Compound, Space group, Case, Theory, Remark, A_iso(¹³C) [MHz], ¹³C anisotropic hyperfine parameter b (A∥ = a + 2b) [MHz], Integrated spin magnetization in the atom's Voronoi volume [electrons], s-orbital spin population in the atom's PAW sphere [electrons], Atomic p spin population ρp (PAW sphere) [electrons]
4H-SiC, P63mc, "Si on C's site next to interstitial O, 4H polytype, charge -1, spin 1/2, on the hexagonal site of C, about Cs symmetry, nucleus: C with 4 Si at 1.86 to 1.91 Å, 4.25 Å from the atom with the most spin", hybrid DFT (HSE06), this charge is never the stable one, 17.6, 1.64, 0.017, 0.003, 0.008